In the lab, Li2SiO3 (Cmc21) shows a density of 2.52 g/cm³ (298 K). Calculations on orthorhombic Li2SiO3 (Cmc21) with r²SCAN yield a density of 2.55 g/cm³, an energy above competing phases of -42 meV/atom and a cohesive energy of 5.46 eV/atom. With r²SCAN, we obtain for Li2CdSi (P2/m) a shear modulus of 32 GPa and a Young's modulus of 76 GPa. Calculations on triclinic NaMnB2O5 (P-1) (element: Na) with r2SCAN+U yield a mean binding energy of the Na of 4.68 eV per atom, a mean voltage for removing all the Na of 4.68 V, a swelling with the Na, against the emptied crystal of 14.0 %, an energy above rivals with all the Na removed of 199 meV per atom and a mean voltage of taking out all its Na of 4.68 V. With GGA-PBE, we obtain for A15 V3Ga (Pm-3n) (no spin) a formation energy of -0.17 eV/atom. With TASK, we obtain for tetragonal CaLuAlO4 (P4/nmm) a calculated band gap of 5.54 eV. With a study of an altermagnet's splitting in HSE06 (with r2SCAN+D4's k-mesh correction), we obtain for monoclinic CuCl2 (C2/c) a mean altermagnetic splitting in HSE06 of 0.093 eV. With r²SCAN, we obtain for GdRh6SnB2 (Fm-3m) a largest atomic moment of 7.03 μB, a magnetisation of 0.52 T, a size of the spin polarisation at Fermi level of 19 % and a lead of parallel spins over the best other order of 7 meV per magnetic atom. With r²SCAN, we obtain for Cu2BeO3 (Cmc21) a largest atomic moment of 0.65 μB, a magnetisation of 0.41 T, a size of the spin polarisation at Fermi level of 100 % and a lead of parallel spins over the best other order of 43 meV per magnetic atom. With an optimally tuned hybrid with spin-orbit coupling, we obtain for triclinic LiAgTe2F10 (P-1) a calculated band gap of 8.21 eV. Measurements on WTe2 (Pmn21) find a formation enthalpy of -38 kJ/mol (single crystal, 298.15 K, fluorine combustion calorimetry). With r2SCAN+rVV10, we obtain for 2H-WTe2 a formation energy of -0.08 eV/atom. With HSE, we obtain for Sr3SnSe4 (Fmm2) a calculated least direct gap of 1.79 eV. Calculations on monoclinic Pb2HfTiO6 (Cm) with HSE yield a calculated band gap of 3.90 eV.